{"compound": "amorphous In-Ga oxide (In:Ga = 3:1)", "system": "O atom (bonded to 3 In and 1 Ga; to 4 In without the defect; 3.07 Å from the defect) at interstitial H (charge -1; as a hydroxyl; nearest metals In at 2.5 Å, In at 2.5 Å, In at 2.6 Å, In at 2.8 Å and In at 3.2 Å)", "method": "LAK on r²SCAN geometries", "remark": "such values missed their lab check; a learned potential made the glass; metals trap two of the electrons, and in HSE06 such forms are almost never as stable as charge +1; includes a lasting rearrangement of the glass", "C_Q(¹⁷O) [MHz]": -3.15}
{"compound": "amorphous oxide of Ga and Zn in the atomic ratio 2:1", "system": "O atom (bonded to 3 Ga; to 4 Ga without the defect; 3.73 Å from the defect) at interstitial H (charge +1; as a hydroxyl; nearest metals Ga at 2.3 Å, Zn at 2.6 Å, Zn at 2.6 Å, Ga at 3.0 Å and Zn at 3.3 Å)", "method": "LAK on r²SCAN geometries", "remark": "such values missed their lab check; a learned potential made the glass", "C_Q(¹⁷O) [MHz]": 4.78}
{"compound": "amorphous In2O3 (a-In2O3)", "system": "O atom (bonded to 4 In; 2.71 Å from the defect) at interstitial H (charge -1; as H on metal; nearest metals In at 1.9 Å, In at 2.0 Å, In at 2.8 Å, In at 3.3 Å and In at 3.6 Å)", "method": "r2SCAN", "remark": "such values missed their lab check; a learned potential made the glass; usually not the lowest form at this charge; the sign means little, as η is near 1", "C_Q(¹⁷O) [MHz]": 2.75, "quadrupolar asymmetry": 0.99}
{"compound": "amorphous In-Ga-Zn oxide (In:Ga:Zn = 3:2:1)", "system": "O atom (bonded to 2 Ga and 1 Zn; 3.32 Å from the defect) at an O vacancy (charge +2; the missing O was bonded to 2 In, 1 Ga and 1 Zn; nearest metals Ga at 2.0 Å, In at 2.1 Å, Zn at 2.2 Å, In at 2.2 Å and In at 3.4 Å)", "method": "r2SCAN", "remark": "such values missed their lab check; a learned potential made the glass", "C_Q(¹⁷O) [MHz]": 5.71, "quadrupolar asymmetry": 0.26}
{"compound": "amorphous InGaZnO_x (In/Ga/Zn molar ratio 1/3/6)", "system": "O atom (bonded to 2 Ga and 1 Zn; 3.74 Å from the defect) at interstitial H (charge +1; as a hydroxyl; nearest metals Ga at 2.5 Å, Zn at 2.6 Å, In at 3.0 Å, Zn at 3.0 Å and Zn at 3.1 Å)", "method": "LAK on r²SCAN geometries", "remark": "such values missed their lab check; a learned potential made the glass", "C_Q(¹⁷O) [MHz]": 4.91}
{"compound": "amorphous oxide of In and Zn in the atomic ratio 5:1", "system": "O atom (bonded to 3 In; to 4 In without the defect; 3.12 Å from the defect) at interstitial H (charge +1; as a hydroxyl; nearest metals In at 2.6 Å, In at 2.8 Å, In at 2.9 Å, In at 2.9 Å and In at 3.1 Å)", "method": "r2SCAN", "remark": "such values missed their lab check; a learned potential made the glass", "C_Q(¹⁷O) [MHz]": -2.32, "quadrupolar asymmetry": 0.64}
{"compound": "amorphous In-Ga-Zn oxide (In:Ga:Zn = 3:1:1)", "system": "O atom (bonded to 3 In at 2.04 to 2.23 Å), defect-free, quenched sample 6", "method": "HSE06 on r²SCAN geometries", "remark": "such values missed their lab check; a learned potential made the glass", "C_Q(¹⁷O) [MHz]": 6.51}
{"compound": "amorphous oxide of In and Ga in the atomic ratio 1:1", "system": "O atom (bonded to 3 In; 3.41 Å from the defect) at an O vacancy (charge +2; the missing O was bonded to 3 In and 1 Ga; nearest metals In at 2.1 Å, Ga at 2.2 Å, In at 2.3 Å, In at 2.6 Å and Ga at 3.4 Å)", "method": "HSE06 on r²SCAN geometries", "remark": "such values missed their lab check; a learned potential made the glass", "C_Q(¹⁷O) [MHz]": 5.69}
{"compound": "amorphous oxide of In and Zn in the atomic ratio 1:3", "system": "O atom (bonded to 1 In and 3 Zn; 2.91 Å from the defect) (the lower in coupling of 2 such) at an O vacancy holding two H (charge 0; as two H on metals; the missing O was bonded to 4 Zn; nearest metals Zn at 1.7 Å, Zn at 2.0 Å, Zn at 2.5 Å, Zn at 3.1 Å and Zn at 3.4 Å)", "method": "HSE06 on r²SCAN geometries", "remark": "such values missed their lab check; a learned potential made the glass; includes a lasting rearrangement of the glass", "C_Q(¹⁷O) [MHz]": 1.18}
{"compound": "amorphous In-Ga-Zn oxide (In:Ga:Zn = 5:1:3)", "system": "O atom (bonded to 3 In and 1 Zn; 3.01 Å from the defect) at an O vacancy (charge +2; the missing O was bonded to 2 In and 2 Zn; nearest metals In at 2.1 Å, Zn at 2.2 Å, In at 2.6 Å, Zn at 2.8 Å and In at 3.4 Å)", "method": "r2SCAN", "remark": "such values missed their lab check; a learned potential made the glass", "C_Q(¹⁷O) [MHz]": 1.37, "quadrupolar asymmetry": 0.16}
{"compound": "amorphous Ga2O3 (a-Ga2O3)", "system": "O atom (bonded to 3 Ga; 3.90 Å from the defect) at interstitial H (charge -1; as H on metal; nearest metals Ga at 1.5 Å, Ga at 2.5 Å, Ga at 2.8 Å, Ga at 3.0 Å and Ga at 3.2 Å)", "method": "HSE06 on r²SCAN geometries", "remark": "such values missed their lab check; a learned potential made the glass; usually not the lowest form at this charge; includes a lasting rearrangement of the glass", "C_Q(¹⁷O) [MHz]": 5.61}
{"compound": "amorphous oxide of In and Zn in the atomic ratio 1:2", "system": "O atom (bonded to 2 In and 3 Zn; 3.96 Å from the defect) at an O vacancy (charge 0; the missing O was bonded to 2 In and 1 Zn; nearest metals Zn at 1.6 Å, In at 1.7 Å, In at 1.8 Å, In at 3.3 Å and Zn at 3.6 Å)", "method": "r2SCAN", "remark": "such values missed their lab check; a learned potential made the glass", "C_Q(¹⁷O) [MHz]": 2.03, "quadrupolar asymmetry": 0.53}
{"compound": "amorphous InGaZnO_x (In/Ga/Zn molar ratio 4/1/1)", "system": "O atom (bonded to 2 In, 1 Ga and 1 Zn; 3.98 Å from the defect) at an O vacancy holding one H (charge -1; as H on metal; the missing O was bonded to 4 In; nearest metals In at 1.8 Å, In at 2.1 Å, In at 2.5 Å, In at 2.5 Å and Ga at 3.4 Å)", "method": "HSE06 on r²SCAN geometries", "remark": "such values missed their lab check; a learned potential made the glass; it may ionize in a larger cell; metals trap two of the electrons, and in HSE06 such forms are almost never as stable as charge +1", "C_Q(¹⁷O) [MHz]": 3.54}
{"compound": "amorphous In-Ga-Zn oxide (In:Ga:Zn = 1:2:1)", "system": "O atom (bonded to 2 Ga and 1 Zn; 3.21 Å from the defect) at an O vacancy holding two H (charge +2; as one H on metal and a hydroxyl; the missing O was bonded to 2 Ga and 1 Zn; nearest metals Ga at 1.6 Å, Zn at 2.7 Å, Ga at 2.8 Å, Ga at 2.8 Å and Ga at 3.1 Å)", "method": "LAK on r²SCAN geometries", "remark": "such values missed their lab check; a learned potential made the glass", "C_Q(¹⁷O) [MHz]": 5.24}
{"compound": "amorphous In-Ga oxide (In:Ga = 2:1)", "system": "O atom (bonded to 3 In and 1 Ga at 1.91 to 2.30 Å), defect-free, quenched sample 6", "method": "r2SCAN", "remark": "such values missed their lab check; a learned potential made the glass", "C_Q(¹⁷O) [MHz]": -2.25, "quadrupolar asymmetry": 0.81}
{"compound": "amorphous InGaZnO_x (In/Ga/Zn molar ratio 2/1/3)", "system": "O atom (neighbours Ga at 1.92 Å (which has 4 O), In at 2.24 Å (5 O), In at 2.24 Å (6 O), In at 2.27 Å (6 O); 1.68 Å from the defect) at an O vacancy with one H 3.7 Å away (charge +1; as H on metal; the missing O was bonded to 3 In and 2 Zn; the metals nearest to the vacant site are Zn at 2.2 Å, In at 2.2 Å, In at 2.3 Å, In at 2.5 Å and Zn at 2.5 Å)", "method": "HSE06 on r²SCAN geometries", "remark": "such values missed their lab check; a learned potential made the glass", "C_Q(¹⁷O) [MHz]": 2.69, "quadrupolar asymmetry": 0.87}
{"compound": "amorphous InGaZnO_x (In/Ga/Zn molar ratio 1/4/1)", "system": "O atom (bonded to 2 Ga and 1 Zn at 1.86 to 1.97 Å), defect-free, quenched sample 3", "method": "r2SCAN", "remark": "such values missed their lab check; a learned potential made the glass; the sign means little, as η is near 1", "C_Q(¹⁷O) [MHz]": -4.93, "quadrupolar asymmetry": 0.91}
{"compound": "amorphous InGaZnO_x (In/Ga/Zn molar ratio 1/1/4)", "system": "O atom (bonded to 1 Ga and 3 Zn; 3.86 Å from the defect) at an O vacancy holding two H (charge +2; as one H on metal and a hydroxyl; the missing O was bonded to 1 In, 1 Ga and 2 Zn; nearest metals Ga at 1.9 Å, Zn at 2.0 Å, In at 2.6 Å, Ga at 3.3 Å and Zn at 3.5 Å)", "method": "HSE06 on r²SCAN geometries", "remark": "such values missed their lab check; a learned potential made the glass; the structure isn't a minimum in HSE06; the sign means little, as η is near 1", "C_Q(¹⁷O) [MHz]": 1.49}
{"compound": "amorphous oxide of Ga and Zn in the atomic ratio 1:2", "system": "O atom (bonded to 1 Ga and 2 Zn; 3.03 Å from the defect) at an O vacancy holding two H (charge 0; as two H on metals; the missing O was bonded to 1 Ga and 3 Zn; nearest metals Zn at 2.0 Å, Ga at 2.2 Å, Zn at 2.3 Å, Zn at 2.3 Å and Ga at 3.3 Å)", "method": "r2SCAN", "remark": "such values missed their lab check; a learned potential made the glass", "C_Q(¹⁷O) [MHz]": 5.59, "quadrupolar asymmetry": 0.11}
{"compound": "amorphous oxide of In and Ga in the atomic ratio 1:2", "system": "O atom (bonded to 3 Ga; 2.69 Å from the defect) at an O vacancy (charge +2; the missing O was bonded to 2 In and 1 Ga; nearest metals In at 2.1 Å, Ga at 2.2 Å, In at 2.5 Å, In at 2.9 Å and In at 3.1 Å)", "method": "HSE06 on r²SCAN geometries", "remark": "such values missed their lab check; a learned potential made the glass; includes a lasting rearrangement of the glass", "C_Q(¹⁷O) [MHz]": 5.50}
{"compound": "amorphous InGaZnO4 of low density (4.75 g/cm³)", "system": "O atom (bonded to 1 In, 1 Ga and 2 Zn; 3.44 Å from the defect) at an O vacancy with one H 4.3 Å away (charge +1; as H on metal; the missing O was bonded to 2 In and 1 Ga; the metals nearest to the vacant site are Ga at 1.9 Å, In at 2.4 Å, In at 2.9 Å, Zn at 3.3 Å and Zn at 4.0 Å)", "method": "r2SCAN", "remark": "such values missed their lab check; a learned potential made the glass", "C_Q(¹⁷O) [MHz]": -1.68, "quadrupolar asymmetry": 0.47}
{"compound": "amorphous InGaZnO_x (In/Ga/Zn molar ratio 2/1/1)", "system": "O atom (bonded to 2 Ga and 1 Zn; 2.94 Å from the defect) at interstitial H (charge +1; as a hydroxyl; nearest metals Ga at 2.4 Å, Ga at 2.6 Å, Ga at 2.8 Å, In at 3.1 Å and Zn at 3.1 Å)", "method": "r2SCAN", "remark": "such values missed their lab check; a learned potential made the glass; the sign means little, as η is near 1", "C_Q(¹⁷O) [MHz]": 4.53, "quadrupolar asymmetry": 0.97}
{"compound": "amorphous oxide of In and Zn in the atomic ratio 1:5", "system": "O atom (bonded to 4 Zn; 2.73 Å from the defect) at an O vacancy holding two H (charge 0; as two H on metals; the missing O was bonded to 4 Zn; nearest metals Zn at 1.9 Å, Zn at 1.9 Å, Zn at 2.3 Å, Zn at 2.4 Å and Zn at 3.1 Å)", "method": "HSE06 on r²SCAN geometries", "remark": "such values missed their lab check; a learned potential made the glass", "C_Q(¹⁷O) [MHz]": -3.01}
{"compound": "amorphous oxide of In and Ga in the atomic ratio 1:5", "system": "O atom (bonded to 3 Ga; 3.65 Å from the defect) at an O vacancy (charge +2; the missing O was bonded to 1 In and 2 Ga; nearest metals Ga at 2.1 Å, Ga at 2.3 Å, In at 2.4 Å, Ga at 3.1 Å and Ga at 3.2 Å)", "method": "HSE06 on r²SCAN geometries", "remark": "such values missed their lab check; a learned potential made the glass; includes a lasting rearrangement of the glass", "C_Q(¹⁷O) [MHz]": 6.62}
{"compound": "amorphous In-Ga-Zn oxide (In:Ga:Zn = 2:3:1)", "system": "O atom (bonded to 2 In and 1 Ga; 3.16 Å from the defect) at an O vacancy holding two H (charge +2; as one H on metal and a hydroxyl; the missing O was bonded to 2 In and 1 Ga; nearest metals Ga at 1.8 Å, In at 2.1 Å, In at 2.5 Å, Ga at 2.9 Å and Zn at 3.1 Å)", "method": "LAK on r²SCAN geometries", "remark": "such values missed their lab check; a learned potential made the glass", "C_Q(¹⁷O) [MHz]": 3.68}
{"compound": "amorphous oxide of Ga and Zn in the atomic ratio 1:1", "system": "O atom (bonded to 1 Ga and 2 Zn; 2.93 Å from the defect) at an O vacancy holding one H (charge +1; as H on metal; the missing O was bonded to 2 Ga and 1 Zn; nearest metals Zn at 1.9 Å, Ga at 2.0 Å, Ga at 3.1 Å, Zn at 3.3 Å and Zn at 3.5 Å)", "method": "r2SCAN", "remark": "such values missed their lab check; a learned potential made the glass", "C_Q(¹⁷O) [MHz]": 5.54, "quadrupolar asymmetry": 0.19}
{"compound": "amorphous InGaZnO_x (In/Ga/Zn molar ratio 10/1/1)", "system": "O atom (bonded to 3 In at 2.06 to 2.09 Å), defect-free, quenched sample 5", "method": "HSE06 on r²SCAN geometries", "remark": "such values missed their lab check; a learned potential made the glass", "C_Q(¹⁷O) [MHz]": 5.13}